compound & symmetry & method & cell length a [Å] \\
\hline
Li2InSb & P4/mmm & DFT-PBEsol & 3.363 \\